Crystal	Symmetry	System	Method	Result
orthorhombic SrPd₃Sn	Imma, no. 74	119Sn Mössbauer resonance	r²SCAN	isomer shift (IS) at the Sn site relative to CaSnO₃ or SnO₂ 1.72 mm/s; ΔEQ(Sn) 1.69 mm/s; electric field gradient Vzz at Sn -20.2 ×10²¹ V/m²; Sn quadrupolar asymmetry parameter ηQ 0.24
tetragonal Pd₅In₂Sn	I4/mmm, no. 139	119Sn Mössbauer resonance	r²SCAN	isomer shift (IS) at the Sn site relative to CaSnO₃ or SnO₂ 1.60 mm/s; ΔEQ(Sn) -0.27 mm/s; electric field gradient Vzz at Sn 3.28 ×10²¹ V/m²; Sn quadrupolar asymmetry parameter ηQ 0.00
tetragonal perovskite SrSnO₃	-	119Sn Mössbauer resonance	r²SCAN	isomer shift (IS) at the Sn site relative to CaSnO₃ or SnO₂ 0.01 mm/s; ΔEQ(Sn) -0.12 mm/s; electric field gradient Vzz at Sn 1.50 ×10²¹ V/m²; Sn quadrupolar asymmetry parameter ηQ 0.00
orthorhombic Sr₂SnSi	Amm2, no. 38	119Sn Mössbauer resonance	r²SCAN	isomer shift (IS) at the Sn site relative to CaSnO₃ or SnO₂ 1.89 mm/s; ΔEQ(Sn) 1.65 mm/s; electric field gradient Vzz at Sn -18.6 ×10²¹ V/m²; Sn quadrupolar asymmetry parameter ηQ 0.67
LaAu2Sn	P63/mmc	119Sn Mössbauer spectrum	r²SCAN	isomer shift (IS) at the Sn site relative to CaSnO₃ or SnO₂ 1.90 mm/s; ΔEQ(Sn) 0.74 mm/s; electric field gradient Vzz at Sn -8.95 ×10²¹ V/m²; Sn quadrupolar asymmetry parameter ηQ 0.00
monoclinic Sr₃Ag₃Sn	C2/m, no. 12	119Sn Mössbauer resonance	r²SCAN	isomer shift (IS) at the Sn site relative to CaSnO₃ or SnO₂ 1.91 mm/s; ΔEQ(Sn) -0.54 mm/s; electric field gradient Vzz at Sn 6.56 ×10²¹ V/m²; Sn quadrupolar asymmetry parameter ηQ 0.04
cubic YRhPdSn	F4̄3m, no. 216	119Sn Mössbauer resonance	r²SCAN	isomer shift (IS) at the Sn site relative to CaSnO₃ or SnO₂ 1.51 mm/s; ΔEQ(Sn) 0.00 mm/s
tetragonal Mg₂SnS₄	P4₁22, no. 91	119Sn Mössbauer resonance	r²SCAN	isomer shift (IS) at the Sn site relative to CaSnO₃ or SnO₂ 1.06 mm/s; ΔEQ(Sn) -0.16 mm/s; electric field gradient Vzz at Sn 1.73 ×10²¹ V/m²; Sn quadrupolar asymmetry parameter ηQ 0.82
hexagonal Mg₁₄CoSn	P6̄m2, no. 187	119Sn Mössbauer resonance	r²SCAN	isomer shift (IS) at the Sn site relative to CaSnO₃ or SnO₂ 2.25 mm/s; ΔEQ(Sn) -0.20 mm/s; electric field gradient Vzz at Sn 2.41 ×10²¹ V/m²; Sn quadrupolar asymmetry parameter ηQ 0.01
tetragonal AuSn₂	I4/mcm, no. 140	119Sn Mössbauer resonance	r²SCAN	isomer shift (IS) at the Sn site relative to CaSnO₃ or SnO₂ 2.78 mm/s; ΔEQ(Sn) -0.61 mm/s; electric field gradient Vzz at Sn 6.39 ×10²¹ V/m²; Sn quadrupolar asymmetry parameter ηQ 0.96
TmPd2Sn	Fm-3m	119Sn Mössbauer spectrum	r²SCAN	isomer shift (IS) at the Sn site relative to CaSnO₃ or SnO₂ 1.51 mm/s; ΔEQ(Sn) 0.00 mm/s
CrSnF4	C2/c	119Sn Mössbauer spectrum	r²SCAN	isomer shift (IS) at the Sn site relative to CaSnO₃ or SnO₂ 3.53 mm/s; ΔEQ(Sn) 1.94 mm/s; electric field gradient Vzz at Sn -23.0 ×10²¹ V/m²; Sn quadrupolar asymmetry parameter ηQ 0.29
tetragonal BaCaMgSn₂	I4̄m2, no. 119	119Sn Mössbauer resonance	r²SCAN	isomer shift (IS) at the Sn site relative to CaSnO₃ or SnO₂ 1.92 mm/s; ΔEQ(Sn) 1.97 mm/s; electric field gradient Vzz at Sn -22.3 ×10²¹ V/m²; Sn quadrupolar asymmetry parameter ηQ 0.65
MnRhSn4	I422	119Sn Mössbauer spectrum	r²SCAN	isomer shift (IS) at the Sn site relative to CaSnO₃ or SnO₂ 2.19 mm/s; ΔEQ(Sn) 0.82 mm/s; electric field gradient Vzz at Sn -9.79 ×10²¹ V/m²; Sn quadrupolar asymmetry parameter ηQ 0.26
tetragonal LaCuAgSn₂	I4̄m2, no. 119	119Sn Mössbauer resonance	r²SCAN	isomer shift (IS) at the Sn site relative to CaSnO₃ or SnO₂ 1.77 mm/s; ΔEQ(Sn) -0.82 mm/s; electric field gradient Vzz at Sn 9.86 ×10²¹ V/m²; Sn quadrupolar asymmetry parameter ηQ 0.00
tetragonal Mg₄In₄Sn	I4/mmm, no. 139	119Sn Mössbauer resonance	r²SCAN	isomer shift (IS) at the Sn site relative to CaSnO₃ or SnO₂ 2.45 mm/s; ΔEQ(Sn) 0.91 mm/s; electric field gradient Vzz at Sn -11.0 ×10²¹ V/m²; Sn quadrupolar asymmetry parameter ηQ 0.00